Relaxed structures from a DFT study of Rh on Sn's site in SnO2 (P42/mnm)

They can include metastable forms and reference structures, such as a clean host or a free molecule. Learned potentials proposed many of the starting structures, and made any amorphous part.

A periodic cell (O80RhSn39, net moment 1 μB), relaxed in r2SCAN:
120
Lattice="9.5192 -4.7596 -6.4013 -4.7596 -9.5192 6.4013 -9.5192 4.7596 -6.4013" pbc="T T T"
O 0.903 -0.904 -11.24
O 1.439 -3.292 -9.607
O -1.455 -1.454 -9.592
Sn 0 0 -9.618
O -3.287 1.448 -9.605
O -3.838 -5.691 -7.997
O -0.937 -3.845 -7.997
O 3.829 -3.834 -8.005
Sn -2.387 -2.378 -7.999
Sn 2.369 -2.38 -8.002
O -3.843 -0.92 -7.998
O 0.919 -0.923 -8.005
O -5.687 0.936 -8.006
O -3.359 -8.119 -6.401
O -1.481 -6.248 -6.401
O 3.303 -6.214 -6.401
Sn -4.763 -4.759 -6.401
Sn -0.015 -4.772 -6.401
Sn 4.755 -4.752 -6.401
O -3.309 -3.304 -6.401
O 1.445 -3.309 -6.401
O 6.204 -3.295 -6.401
O -1.459 -1.457 -6.401
O -6.222 -1.45 -6.401
Sn -4.768 0.014 -6.401
Sn 0 0 -6.401
O -8.056 1.444 -6.401
O -3.3 1.461 -6.401
O -5.663 -8.614 -4.839
O -0.931 -8.606 -4.804
O 3.843 -8.592 -4.803
Sn -7.124 -7.153 -4.809
Sn -2.401 -7.164 -4.798
Sn 2.38 -7.139 -4.801
Sn 7.16 -7.114 -4.798
O -3.838 -5.691 -4.805
O 0.916 -5.686 -4.802
O 5.69 -5.673 -4.804
O -5.678 -3.832 -4.797
O -0.937 -3.845 -4.805
O 3.829 -3.834 -4.797
Sn -7.14 -2.379 -4.8
Sn -2.387 -2.378 -4.803
Sn 2.369 -2.38 -4.8
O -8.601 -0.927 -4.797
O -3.843 -0.92 -4.804
O 0.919 -0.922 -4.796
O -5.688 0.935 -4.796
Sn -7.155 2.394 -4.809
O -1.473 -10.967 -3.204
Sn 0 -9.524 -3.199
Sn 4.768 -9.517 -3.201
O -3.305 -8.065 -3.19
O 1.457 -8.066 -3.202
O 6.22 -8.056 -3.206
O -6.199 -6.227 -3.206
O -1.461 -6.222 -3.206
O 3.302 -6.212 -3.202
Sn -9.519 -4.765 -3.202
Sn -4.751 -4.757 -3.199
Sn -0.009 -4.761 -3.201
Sn 4.759 -4.754 -3.199
O -8.062 -3.306 -3.198
O -3.299 -3.297 -3.194
O 1.439 -3.292 -3.195
O -10.98 -1.462 -3.195
O -6.217 -1.453 -3.198
O -1.455 -1.454 -3.21
Sn -9.528 -0.002 -3.199
Sn -4.76 0.006 -3.202
Sn 0 0 -3.183
O -3.287 1.448 -3.197
Sn 2.395 -11.912 -1.592
O 0.928 -10.454 -1.604
O -5.679 -8.596 -1.604
O -0.917 -8.599 -1.597
O 3.841 -8.591 -1.604
Sn -7.129 -7.138 -1.6
Sn -2.373 -7.141 -1.597
Sn 2.38 -7.139 -1.601
O -8.589 -5.684 -1.603
O -3.823 -5.674 -1.596
O 0.918 -5.687 -1.604
O -10.45 -3.846 -1.597
O -5.676 -3.832 -1.598
O -0.922 -3.828 -1.596
Sn -11.92 -2.405 -1.603
Sn -7.14 -2.38 -1.6
Sn -2.359 -2.354 -1.603
Sn 2.364 -2.366 -1.592
O -8.603 -0.927 -1.598
O -3.829 -0.913 -1.597
O 0.903 -0.904 -1.562
O -1.46 -10.979 0
O 3.296 -10.963 0
Sn 0.008 -9.533 0
O -3.301 -8.062 0.001
O 1.462 -8.069 0.001
O -10.965 -6.223 0
O -6.205 -6.21 0
O -1.451 -6.214 0
Sn -9.515 -4.766 0
Sn 0.003 -4.76 0
Sn -4.745 -4.747 0
O -8.063 -3.304 0.001
O -3.279 -3.27 0
O -1.401 -1.4 0
Rh 0 0 0
O 0.927 -10.454 1.606
O -5.679 -8.596 1.605
O -0.917 -8.599 1.598
Sn -7.129 -7.138 1.601
Sn -2.373 -7.141 1.598
O -8.589 -5.684 1.604
O -3.823 -5.673 1.597
O -0.922 -3.828 1.596
O -1.474 -10.966 3.204
O -3.305 -8.065 3.191
O -6.199 -6.226 3.207
O -5.663 -8.615 4.84
